Calculated properties

We ran RPBE on rescaled rev-vdW-DF2 geometries on a single Pd_N substitution 2.1 Å below the (100) surface of TiN (remark: the same calculation in rev-vdW-DF2 missed its lab check on pure metals) and found that its E_f(Pd_N) with μ_Pd from bulk Pd and μ_N = E(NH₃, g) − 3/2 E(H₂) is 5.43 eV and its E_seg (vs. equivalent site 4.3 Å deep, negative when this site is preferred) is -0.03 eV.
When an adlayer of CuCp on Al/Cu-terminated η2-CuAl(001) (axes b < c < a) (1.23 nm² cell) is calculated with r2SCAN+rVV10//rev-vdW-DF2 (remark: not checked against measurements), the average formation energy per adsorbate at a coverage of 0.8 nm⁻², relative to bulk Cu and gas-phase CH₄ and H₂ is 5.90 eV, the average formation energy per adsorbate at a coverage of 1.6 nm⁻², relative to bulk Cu and gas-phase CH₄ and H₂ is 5.95 eV, the average formation energy per adsorbate at a coverage of 2.4 nm⁻², relative to bulk Cu and gas-phase CH₄ and H₂ is 5.95 eV, the average formation energy per adsorbate at a coverage of 3.2 nm⁻², relative to bulk Cu and gas-phase CH₄ and H₂ is 5.96 eV, the average formation energy per adsorbate at a coverage of 4.1 nm⁻², relative to bulk Cu and gas-phase CH₄ and H₂ is 6.40 eV and the average formation energy per adsorbate at a coverage of 4.9 nm⁻², relative to bulk Cu and gas-phase CH₄ and H₂ is 6.62 eV.
We ran DFT-HSE06 on interstitial Ti in Al7BN8 (Cm) (an ordered alloy) (remark: a lower state may be missing; a further charge may be stable; this method missed its lab check) and found that its highest stable charge state is 4 e and its q_min (lowest stable charge state) is -2 e.
We ran harmonic transition-state theory on r2SCAN+rVV10//rev-vdW-DF2 on the reaction MoCp2Cl2* + BH2* → MoCp2Cl* + BH2Cl* on Mo(110) (remark: the same calculation in rev-vdW-DF2 missed its lab check on barriers; an adsorbate's ring lies on the surface, and has nearly left its metal; further bonds break past the saddle) and found that its log₁₀(k_−1/s⁻¹), reverse step, per site with θ = 1 for each reacting adsorbate, T = 300 °C is -17.5.
When the reaction Te-O + NH3 → Te-NH2 + H-O of one molecule with one Te-O bond in TeO₂ (amorphous) (at one 1.99 Å bond picked as typical, with the attacked Te bonded to 4 O, and the leaving O to 2 Te at an angle of 126° to the bond) is calculated with PBE0-D3(BJ) on r2SCAN+rVV10 geometries (remark: barely checked against measurements; a learned potential made the glass; probably about 0.2 eV too low, to judge by coupled cluster on molecules; a higher saddle may lie on the way), the reaction barrier measured from the free molecule and the empty glass is 1.01 eV and the reaction barrier measured from the molecule's most stable state beside the bond is 1.36 eV.
We ran binary-encounter-Bethe (BEB) theory on G0W0 levels//ωB97X-D3(BJ) on gaseous SiH2(AsH3) (name: (arsine)dihydridosilicon) (remark: this method missed its lab check) and found that its maximum of the total ionization cross section σ_ion(E) for electron collisions is 10.8 Å².
When an F atom (bonded to 2 Hf of the surface) of reacted XeF2 (split into Xe (with no bond to the surface) and 2 × F (on Hf)) on non-crystalline HfO₂ carrying 6.7 fluorine atoms per nm² of surface (coverage 0.84 per nm²) is calculated with r2SCAN+rVV10 (remark: one small patch, and a learned potential made the glass; the surface is metastable, as it has a lower form; other products may be lower), the closest F–Hf contact distance to the surface is 2.08 Å, the largest F(adsorbate)–Hf(surface) bond distance is 2.23 Å and the Δz above the uppermost heavy atom of the adsorbate-free surface is -2.4 Å.
When an O atom (in a molecule with no bond to the surface; bonded to P; accepting 2 H bonds from O) of intact adsorbed PO(OMe)3 on α-cristobalite SiO2(101) with 4.9 single silanols per nm² (coverage 0.61 per nm²) is calculated with r2SCAN+rVV10, the r(O-P) is 1.48 Å, the d_min(H···A) for H-bonds accepted from O is 1.64 Å and the Δz above the uppermost heavy atom of the adsorbate-free surface is 1.2 Å.
We ran r2SCAN+rVV10 on a vacuum-separated ZrO₂ (011) slab containing 8 cation planes and constructed from the non-centrosymmetric orthorhombic structure (space group Pca2_1) (polar axis c, at -3% biaxial strain, bare) (remark: this method missed its lab check; it may have no barrier to the lower form; only metastable) and found that its cation interlayer relaxation Δd_1,2 vs. bulk (counted from the P+ surface) is 4.9 %, its cation interlayer relaxation Δd_2,3 vs. bulk (counted from the P+ surface) is -2.5 %, its cation interlayer relaxation Δd_3,4 vs. bulk (counted from the P+ surface) is -1.7 %, its cation interlayer relaxation Δd_4,5 vs. bulk (counted from the P+ surface) is 2.3 %, its cation interlayer relaxation Δd_5,6 vs. bulk (counted from the P+ surface) is -2.9 % and its cation interlayer relaxation Δd_6,7 vs. bulk (counted from the P+ surface) is 8.6 %.
When the germanium-yttrium pair (Ge(Al)–Y(Al)) in alpha-alumina (R3̄c) (charge 0, spin 1/2, about C3 symmetry, nucleus: Y with 6 O at 2.07 to 2.27 Å, part of the defect, 2.98 Å from the atom with the most spin) is calculated with DFT-HSE06 (remark: this charge is never the stable one; the isotropic part lacks core polarization), the isotropic HFCC of ⁸⁹Y is 1.88 MHz and the A_dip(⁸⁹Y) (A∥ = A_iso + 2A_dip) is -0.10 MHz.
We ran r2SCAN+rVV10 on a short-circuited W(110)/Hf₀.₅Zr₀.₅O₂(001)/W(110) capacitor with a polar Pca2_1 film (8 cation planes thick, ordered alloy, bcc W strained to fit the film, single domain, polarization counted from cubic fluorite, with Ge in place of all the outermost cations at its top interface, polarized away from the top interface) (remark: not checked against measurements; an interface reacted) and found that its zero-field surface-normal polarization of the local structure at mid-thickness (cubic fluorite taken as P = 0) is 47.4 μC cm⁻², its electric flux density at the center of the film is 45.7 μC cm⁻² and its through-thickness strain in the middle of the film relative to bulk strained to the same in-plane lattice is 0.1 %.
When a Ga atom (bonded to 5 O; 3.79 Å from the defect) at an O vacancy with one H 3.5 Å away (charge -1; as H on metal; the missing O was bonded to 2 In and 1 Ga; the metals nearest to the vacant site are In at 1.7 Å, In at 1.8 Å, In at 2.1 Å, In at 3.0 Å and In at 3.6 Å) in a-InGaZnO (In:Ga:Zn = 4:1:1) is calculated with LAK on r2SCAN geometries (remark: such values missed their lab check; a learned potential made the glass; it may ionize in a larger cell; metals trap two of the electrons, and in HSE06 such forms are almost never as stable as charge +1), the ⁷¹Ga quadrupole coupling constant (C_Q) is -6.6 MHz.
We ran BEEF-vdW on rev-vdW-DF2 geometries on an ordered monolayer of the thiol C11H25NS (R-SH → RS* + ½ H2, R = 11-aminoundecyl) on bare Co(0001) surface (remark: this kind of calculation missed its lab check) and found that its packing density with the lowest energy per molecule among 3.81, 4.76 and 5.44 is 3.81 molecules/nm².
When interstitial Mo in amorphous Y₂Si₂O₇ (Fermi level at mid-gap) is calculated with DD-PBE0 on r2SCAN geometries (remark: not checked against measurements; a learned potential made the glass), the charge state with the lowest formation energy is 3 e.
When an ordered monolayer of the phosphonic acid C6H2F5O3P (R-PO(OH)2 → RPO3H* + ½ H2, R = pentafluorophenyl) on bare Al(111) surface (4.15 molecules per nm², 2 per cell) is calculated with rev-vdW-DF2 (remark: this kind of calculation missed its lab check), the adlayer thickness from the outermost atom of the uncoated surface to that of the adsorbates, disregarding hydrogen is 8.5 Å.
When the boron-nitrogen pair (B(Mg)–N(O)) in magnesium oxide (charge +1, spin 1/2, about Cs symmetry, nucleus: B with 2 O at 1.41 Å, 1 N at 1.44 Å and 3 Mg at 2.43 to 2.47 Å, part of the defect, 1.44 Å from the atom with the most spin) is calculated with r2SCAN on HSE06 geometries (remark: this charge is never the stable one; in a test radical the isotropic part was over 25% off the all-electron value), the ¹¹B isotropic HFCC is -31.0 MHz and the dipolar hyperfine coupling T of ¹¹B (A∥ = a_iso + 2T) is 3.60 MHz.
When Mg-W co-doped wurtzite GaN with 12.5% Mg and 4.17% W on the cation sites (stress-free, one quasi-random Ga40Mg6W2N48 cell) is calculated with DFT-HSE06 (remark: not checked against measurements), the ε11^S (static, ⊥ c) is 10.11 and the clamped static relative permittivity along the c axis is 11.86.
We ran RPBE on r2SCAN+rVV10 geometries on a wurtzite-phase ZnO (0001) layer between two grounded N-terminated WN (0001) contacts (8 cation planes thick, NiAs-type WN strained to fit the film, abrupt single-domain model) (remark: the same calculation in HSE06 missed its lab check; an electrode reconstructed; a band edge is near the Fermi level in r2SCAN+rVV10, so carriers may spill into the film) and found that its electron barrier height for polarization directed away from the interface is -0.04 eV, its φBn at the interface where P points from the film into the electrode is 0.23 eV, its EF − EV at the interface that the polarisation points away from is 0.96 eV and its hole barrier height for polarization directed toward the interface is 0.68 eV.
We ran harmonic transition-state theory on optB88-vdW//rev-vdW-DF2 on the reaction CH2CHCH2* + O* → CH2CCH2* + OH* on Pt(111) (remark: the same calculation in rev-vdW-DF2 missed its lab check on barriers) and found that its log10(kf/s⁻¹) at 200 °C, per site at unit coverages is -2.9, its log10(kf/s⁻¹) at 300 °C, per site at unit coverages is 0.0, its log10(kf/s⁻¹) at 400 °C, per site at unit coverages is 2.0 and its log₁₀(k_−1/s⁻¹), reverse step, per site with θ = 1 for each reacting adsorbate, T = 300 °C is 1.8.
When the bound Cl–vacancy pair, with the vacancy on the Nb site, in niobium trialuminide (I4/mmm) (Cl next to 8 Al) is calculated with PBEsol on rescaled r2SCAN geometries (remark: not checked against measurements), the binding energy of interstitial chlorine to the vacancy excluding ZPE (positive for attraction) is 4.58 eV and the Cl–vacancy binding energy (relative to interstitial Cl, positive for attraction, with r2SCAN ZPE correction) is 4.59 eV.
When In substituting for Ag at the (111) coherent twin boundary in silver (Fm3̄m) is calculated with r2SCAN (VASP), the Q_Bader(In), site nearest the fault plane is 0.5 e, the d_min(In–Ag) at the site closest to the fault plane is 2.927 Å, the In off-site displacement (site nearest the fault plane) is 0.00 Å, the Q_Bader(In), far from the fault is 0.5 e, the shortest In–Ag bond length far from the fault is 2.927 Å and the off-site shift Δr(In) at a site remote from the fault is 0.00 Å.
We ran HSE06 on r2SCAN geometries on an O atom (bonded to 1 In and 2 Ga; 3.78 Å from the defect) at interstitial H (charge -1; as H on metal; nearest metals Ga at 1.7 Å, In at 1.9 Å, Ga at 2.8 Å, Ga at 3.0 Å and Ga at 3.0 Å) in a-InGaZnO (In:Ga:Zn = 2:3:1) (remark: such values missed their lab check; a learned potential made the glass; usually not the lowest form at this charge) and found that its C_Q(¹⁷O) is 4.93 MHz.
We ran RPBE ΔSCF on r2SCAN+rVV10 geometries on a surface Cu atom (bonded to 9 Cu, and to O of the adsorbate; 0.1 Å above the adsorbate-free surface's top heavy atom) beside intact adsorbed 2,2,6,6-tetramethyl-3,5-heptanedione (enol) on bare Cu(111) (coverage 0.67 per nm²) (remark: its lab check passed, but had no case like this) and found that its binding energy of the Cu 2p3/2 photoemission line (zero at the Fermi level, calibrated using one measured line) is 932.46 eV and its Cu 2p3/2 core-level shift with respect to the substrate line is -0.35 eV.
We ran DFT-HSE06 on the beryllium-vacancy pair (Be(Ga)–Va(Ga)) in gallium arsenide (net spin 3 μB at charge -1 and 2 μB at charge -2, in a metastable form at charge -1) (remark: the spin is unsure; the pair isn't bound at some charges; such values missed their lab check) and found that its PL band width W(0 K) for electron capture by the -1 state is 0.13 eV and its PL band width W(0 K) for hole capture by the -2 state is 0.10 eV.